Simulation summary

IGZO in #10, Li(Zn)–F(O) complex, Ga and Zn ordered in rows, charge +1, spin 1/2, on the O site with 3 In and 1 Zn at a mean 2.12 Å, about Cs symmetry, nucleus: F with 1 Li at 2.08 Å and 3 In at 2.28 to 2.32 Å, part of the defect, 2.83 Å from the atom with the most spin; PBEsol on HSE06 geometries; net spin on the atom (in its Voronoi cell) 0.003 electrons